Simulation summary

Ag2MoTe4 (I-42m, no. 121) by M05-2X → calculated lowest direct band-gap energy E_dir 2.943 eV
BaBiCuSe3 (Cmcm) by DFT-HSE06 → calculated band gap 2.10 eV
rock-salt InP, ε_biax = -1% in the (001) plane by MS2 → DOS within ~0.2 eV of EF 0.499 states/eV per atom, average Fermi velocity 7.024 10⁵ m/s
AgCu2Al3 (P-3m1) by DFT-HSE06 → calculated band gap 0.00 eV
CoNi2Pt3Si3 (Imm2, no. 44) by v2-sregTM → DOS within ~0.2 eV of EF 0.667 states/eV per atom
C18H14O2Se2 (P-1, no. 2), ε_biax = -0.75% in the (010) plane by r²SCAN+rVV10+SOC → calculated lowest direct band-gap energy E_dir 1.081 eV
C7Si5 (Pm) by PET-MAD-S 1.6 (machine-learned potential) → cell volume per atom 9.3 Å3/atom
AuSnZr (P63/mmc, no. 194) by PET-OMAD-S (machine-learned potential) → lowest optical-branch frequency at the BZ center (negative for an imaginary mode) -65.63 cm-1